| Crystal | Symmetry | Case | Method | Remark | Surface energy per unit area [J/m^2] |
|---|---|---|---|---|---|
| pyrite IrO2 | - | (110)-oriented surface, 8.6 Å thick film | LDA | doubtful: it includes the strain energy of another functional's geometry | 2.56 |
| orthorhombic Ti9Se2 | Pbam, #55 | (010)-oriented surface, 7.7 Å thick film | PBEsol | - | 1.60 |
| orthorhombic Ga2AlAs3 | Imm2, #44 | (100)-oriented surface, 8.1 Å thick film | PBEsol+D3(BJ) | doubtful: it includes the strain energy of another functional's geometry | 1.00 |
| monoclinic In2Ga2AlP5 | Cm, #8 | (010)-oriented surface, 4.0 Å thick film | r2SCAN | - | 0.65 |
| monoclinic Ni3Bi4 | C2/m, #12 | (001)-oriented surface, 16.3 Å thick film | r2SCAN+rVV10 | doubtful: it includes the strain energy of another functional's geometry | 0.31 |
| hexagonal ordered TiSi0.5Ge0.5 | P-6m2, #187 | (010)-oriented surface, 3.5 Å thick film | optB88-vdW | doubtful: it includes the strain energy of another functional's geometry | 1.59 |
| tetragonal Pb4TeSSe2 | P4mm, #99 | (110)-oriented surface, 9.2 Å thick film | PBE | doubtful: it includes the strain energy of another functional's geometry | 0.20 |
| trigonal GaAl2Sb3 | P3m1, #156 | (11-20)-oriented surface, 4.3 Å thick film | WC | doubtful: it includes the strain energy of another functional's geometry | 0.54 |
| tetragonal Li4NH | I41/a, #88 | (001)-oriented surface, 4.9 Å thick film | PBE+D4 | - | 0.87 |
| tetragonal CoPdGe | P4/nmm, #129 | (100)-oriented surface, 8.9 Å thick film | PBEsol | - | 1.84 |
| CsCl-type CsAu | Pm-3m, #221 | (110)-oriented surface, 6.2 Å thick film | PBE | - | 0.12 |
| tetragonal AgCuIn4 | I422, #97 | (100)-oriented surface, 10.2 Å thick film | r2SCAN | - | 0.59 |